DFT results

Task: estimate the r²SCAN result for V_O with added F near the a-Al2O3/a-SiO2 interface (0.6 angstroms inside the Al2O3 (amorphous) from interface 1) (remark: one site in one model; includes a wider rearrangement of the stack; not checked against measurements).
Answer: binding energy versus interstitial F 4.7 Å into amorphous SiO2, positive if bound, n-type limit with EF at the a-Al2O3 CBM 0.74 eV